{"compound": "Li3Nb2S11", "space_group": "C2/c, monoclinic", "method": "PBEsol", "mean distance between the Li site and its first-shell neighbors [angstrom]": 3.207}
{"compound": "Li2CdTe2", "space_group": "P21/m, monoclinic", "method": "r2SCAN", "mean distance between the Li site and its first-shell neighbors [angstrom]": 2.952}